Simulation summary

At the DFT (PBE) level, ordered LiCl$_{0.75}$Br$_{0.25}$ (space group #12) shows an average volume per atom of 18 Å^3/atom.
According to PBEsol+U, ordered BaZr$_{0.5}$Ti$_{0.5}$O$_{3}$ (space group #99) (-1.2% (001) biaxial strain) (remark: doubtful) has a hole eff. mass (directional harmonic avg.) of 1.287 m0.
According to PBE+D3(BJ), ordered MoS$_{1.5}$Te$_{0.5}$ (space group #44) (pressurized to 6 GPa) has an average volume per atom of 18 Å^3/atom.
According to DFT (PBEsol), ordered Nb$_{0.5}$Ta$_{0.5}$ZrSi$_{2}$ (space group #47) (in the NbTaV$_{2}$Si$_{4}$ lattice) has a N(E) within ~0.2 eV of E$_{F}$ of 0.456 states/eV per atom.
At the SevenNet-l3i5 (machine-learned potential) level, Ag4SrCS (space group P-6m2) shows an average volume per atom of 21 Å^3/atom.
According to DFT (PBE), CsBiF6 (space group R-3) (+5.4% shear strain between [1-100] and [0001]) has an energy relative to the unstrained structure of 0.643 meV per atom and a shear stress component of 0.181 GPa.
At the rev-vdW-DF2 level, hexagonal NbTe4W (space group P-6m2, #187) ([1-100] axis strained uniaxially by +3%) shows an a-axis lattice constant of 3.676 Å, a unit cell dimension c of 13.79 Å, a density of 8.256 g/cm3, an average nearest-neighbor distance ⟨d$_{NN}$⟩ of 2.770 Å, a minimum distance from Te to its nearest neighbors of 2.748 Å and a maximum first-shell Te–neighbour separation r$_{max}$ of 2.814 Å.
According to DFT (r2SCAN), K$_{2}$FeSn$_{2}$O$_{6}$ (space group #20) has a magnetization M of 0.4 μB/atom.